With r2SCAN+rVV10, we obtain for 2L-TiNbTe4 a normal stiffness of 55.9 GPa/nm, a k_s of 24.4 GPa/nm and a van der Waals gap (nucleus to nucleus) of 3.24 Å.
With r2SCAN+rVV10, we obtain for an Ag(001)/Mg2SiO4(100) stack a vertical distance across the interface of 2.12 Å.
With r2SCAN with HSE06 band edges, we obtain for Hf on SiGe(001) an n-type Schottky barrier height of 0.254 eV and a p-type Schottky barrier height of 0.781 eV.
Calculations on the cubic GaP(110)/cubic ZnAl2O4(100) heterojunction, lattice match 2 with r2SCAN+rVV10 with HSE06 band edges yield a valence band offset ΔE_v (positive if lower in ZnAl2O4) of 2.23 eV and a conduction band offset ΔE_c (positive if lower in ZnAl2O4) of -1.60 eV.
Calculations on the A-type Nd2O3(0001)/hexagonal Si3N4(0001) heterojunction with r2SCAN+rVV10 with HSE06 band edges (remark: 4f levels left out) yield a valence band offset ΔE_v (positive if lower in Si3N4) of -2.14 eV and a conduction band offset ΔE_c (positive if lower in Si3N4) of -2.66 eV.
With r2SCAN+rVV10 with HSE06 band edges, we obtain for the α-Cr2O3(01-12)/tetragonal ZnGa2S4(100) heterojunction a valence band offset ΔE_v (positive if lower in ZnGa2S4) of 1.34 eV and a conduction band offset ΔE_c (positive if lower in ZnGa2S4) of 2.31 eV.
Calculations on orthorhombic Si2CN4(100) contacted by B2 YAg(100) with r2SCAN+rVV10 with HSE06 band edges (remark: this method failed a lab check: a barrier's change between two metals on one substrate) yield an n-type Schottky barrier height of 2.02 eV and a p-type Schottky barrier height of 3.75 eV.
With r2SCAN+rVV10, we obtain for a Cr(110)/corundum-structured Al2O3(01−12) stack a vertical distance across the interface of 1.92 Å.